Diffusion of interstitial Pd in tungsten disilicide (WSi2) (space group I4/mmm) was studied in r2SCAN (remark: not checked against measurements), where its activation energy for migration within the (001) plane equals 3.31 eV and its upper bound on the migration barrier for three-dimensional diffusion equals 3.86 eV.

the reaction AlH(CH3)2 + (CH3)2NNH2 → AlH(CH3N(CH3)NH)(CH3) + CH4 in the gas phase was studied in transition-state theory with Eckart tunneling on ωB97M-V//ωB97X-D3(BJ) (remark: this method missed its lab check on rates), where its log₁₀ of the rate coefficient in cm³ molecule⁻¹ s⁻¹ at 100 °C in the high-pressure limit equals -17.3, its log₁₀ of the rate coefficient in cm³ molecule⁻¹ s⁻¹ at 200 °C in the high-pressure limit equals -16.9, its log₁₀ of the rate coefficient in cm³ molecule⁻¹ s⁻¹ at 300 °C in the high-pressure limit equals -16.7 and its log₁₀ of the rate coefficient in cm³ molecule⁻¹ s⁻¹ at 400 °C in the high-pressure limit equals -16.4.

Within HSE06, a Ti dopant on an Al site in luzonite Ga0.75Al0.25As (chemically ordered alloy) (remark: this method missed its lab check on levels) is found to have a PL band width W(300 K) for electron capture by the +1 state of 0.21 eV.

Within ωB97M-V/SMD//B3LYP-D4 with 12 explicit outer waters, [Sn(C2H4NO2)(H2O)2]⁺(aq) + C2H4NO2⁻(aq) ⇌ [Sn(C2H4NO2)2](aq) + 2 H2O (ligand, in any protonation state: glycinate) (remark: this method missed its lab check; the method's mean absolute error on like measurements is 2.5 log units) is found to have a log10 of the complex formation constant at 25 °C of 5.2 and a standard reaction Gibbs energy at 25 °C of -29.9 kJ mol⁻¹.

Within transition-state theory on ωB97M-V//r²SCAN+rVV10, the reaction O-H* + VOCl3 → O-VOCl2* + HCl (first ligand exchange) on α-Al2O3(0001), hydroxylated, 15.3 bridging OH groups/nm² (1.37 nm² supercell) (remark: r2SCAN+rVV10 missed its lab check on barriers; a higher saddle may lie on the way; the products lie above the transition state; the saddle covers only a later part of the step) is found to have a log10 r (r in s⁻¹ per free site), from the gas phase at 1 Torr and 400 °C of 4.4, a decadic logarithm of the kinetic constant in 1/s from the starting configuration of the reaction path at 100 °C of 9.3, a decadic logarithm of the kinetic constant in 1/s from the starting configuration of the reaction path at 200 °C of 10.1, a decadic logarithm of the kinetic constant in 1/s from the starting configuration of the reaction path at 300 °C of 10.6 and a decadic logarithm of the kinetic constant in 1/s from the starting configuration of the reaction path at 400 °C of 10.9.

An O atom (bonded to 1 Ga and 3 Zn; 3.90 Å from the defect) at an O vacancy with one H 3.0 Å away (charge -1; as H on metal; the missing O was bonded to 1 In and 2 Zn; the metals nearest to the vacant site are In at 1.5 Å, Zn at 1.7 Å, Zn at 2.6 Å, Ga at 3.1 Å and Zn at 3.1 Å) in a-InGaZnO (In:Ga:Zn = 1:1:4) was studied in HSE06 on r²SCAN geometries (remark: such values missed their lab check; a learned potential made the glass; metals trap two of the electrons, and in HSE06 such forms are almost never as stable as charge +1), where its C_Q(¹⁷O) equals -2.62 MHz.

A pair made of a Mg dopant on a Ga site and a B dopant on a Ga site in gallium nitride (GaN) (charge 0, C1 symmetry, local vibrational mode: the highest of 9, mainly a stretch of N-B) was studied in r2SCAN, where its mode kinetic energy fraction on the defect B equals 0.64, its fraction of the mode's kinetic energy on one N atom 1.49 Å from the defect B atom equals 0.29, its fraction of the mode's kinetic energy on one N atom 1.53 Å from the defect B atom equals 0.02 and its angle of the mode eigenvector to the crystallographic c axis at the defect's boron atom equals 69 degrees.

Within HSE06 on r²SCAN geometries, an O atom (bonded to 1 In, 1 Ga and 2 Zn; 3.37 Å from the defect) at an O vacancy holding one H (charge -1; as H on metal; the missing O was bonded to 1 In, 1 Ga and 1 Zn; nearest metals Zn at 1.5 Å, Ga at 1.8 Å, In at 2.0 Å, Ga at 2.7 Å and Zn at 3.5 Å) in amorphous In-Ga-Zn oxide (In:Ga:Zn = 2:1:1) (remark: such values missed their lab check; a learned potential made the glass; the structure isn't a minimum in HSE06; it may ionize in a larger cell; metals trap two of the electrons, and in HSE06 such forms are almost never as stable as charge +1) is found to have a C_Q(¹⁷O) of -2.54 MHz.